Computed values

[r²SCAN] YAgOS (Pcca): distance to the convex hull = 52 meV per atom, cohesive energy per atom = 5.39 eV atom⁻¹, ρ = 5.86 g/cm3
[r²SCAN] CuAgAu₃ (C2/m): spectral reflectance R(λ) at 450 nm = 53 %, spectral reflectance R(λ) at 550 nm = 65 %, spectral reflectance R(λ) at 633 nm = 74 %, spectral reflectance R(λ) at 650 nm = 76 %
[HSE] Ag₂MnBr₆ (Pnnm): maximum absolute local magnetic moment on Mn (atomic-sphere integration) = 4.43 μ_B, maximum absolute local magnetic moment on Ag (atomic-sphere integration) = 0.25 μ_B, maximum absolute local magnetic moment on Br (atomic-sphere integration) = 0.18 μ_B
[r²SCAN] Ca₂Ti₆O₁₁N₂ (Cm): E_form = -3.03 eV atom⁻¹
[r²SCAN] CaMg3Ag2 (P63/mmc): cell volume per atom = 22.3 Å^3/atom
[r²SCAN] Sc₅Al₂Te₂ (Cmce): electronic density of states at the Fermi level N(E_F) = 0.85 per eV per atom
[r²SCAN] BaMgAg₂In₂ (P3̄m1): stiffness matrix element C11 = 91.1 GPa, stiffness matrix element C12 = 42.8 GPa, stiffness matrix element C13 = 23.0 GPa, stiffness matrix element C33 = 71.1 GPa, stiffness matrix element C44 = 17.3 GPa, stiffness matrix element C14 = 5.3 GPa
[r2SCAN+rVV10 shifted to the HSE06 gap] AgIn2Te3At (Cm): long-wavelength index of refraction = 2.81, ε_inf = 7.90, n at 589 nm = 3.29, birefringence Δn at long wavelengths = 0.071, birefringence (λ = 589 nm) = 0.364, energy at which direct absorption first reaches 1 per micrometre = 1.36 eV
[HSE] Sr3Ga2Si3 (Cmcm): theoretical band gap = 0.00 eV
[r2SCAN shifted to the HSE06 gap + SOC] ZnAt₂ (P4₂/nmc): theoretical E_onset − E_g = 0.11 eV, energy at which direct absorption first reaches 10 per micrometre = 2.63 eV, direct contribution to the absorption coefficient at 589 nm = 5.5 per μm, photovoltaic efficiency limit of a 0.5 μm film from direct optical transitions = 29.6 %
[r2SCAN+rVV10] NaU2Se6 (Immm): electronic density of states at the Fermi level N(E_F) = 0.12 per eV per atom
[r2SCAN+rVV10] Sr5As3H (P63/mcm): conduction-band effective mass parallel to the ab plane = 1.2 m_e, effective electron mass in the c direction = 0.47 m_e
[r2SCAN+rVV10] C₁₂H₁₆Br₂ (P2₁/c): effective mass of electrons at an angle of 19° to [101] = 0.34 m_e, electron effective mass along b = 1.6 m_e
[r2SCAN + SOC] BaWO4 (Cmcm): band gap E_g including spin-orbit coupling (r2SCAN) = 2.47 eV
[r²SCAN] V₂Co₉Zn (P4/mmm): electronic density of states at the Fermi level N(E_F) = 0.79 per eV per atom
[r²SCAN] ZrTa(PO₄)₃ (R3c): stiffness matrix element C11 = 216 GPa, stiffness matrix element C12 = 110 GPa, stiffness matrix element C13 = 85.5 GPa, stiffness matrix element C33 = 76.9 GPa, stiffness matrix element C44 = 57.3 GPa, stiffness matrix element C14 = -15.5 GPa